First-principles data

(2×1) phase of Br-covered Si(001), neutral Ga atom on Si's site, in-plane supercell area 2.36 nm² | r2SCAN+rVV10 | bond-averaged d(Ga–host) for Ga in the surface atomic layer 2.46 Å | average bond distance ⟨r⟩ to the surrounding host atoms for Ga in the second atomic plane 2.41 Å | mean bond length of Ga to its host neighbors in the third layer, inter-row site 2.41 Å | average length of the Ga–host bonds in the third atomic layer, directly beneath a dimer row 2.39 Å | average length of the Ga–host bonds in the fourth atomic layer, in the trough between dimer rows 2.40 Å | mean host–Ga bond length for substitutional Ga in the fourth atomic layer under a dimer row 2.37 Å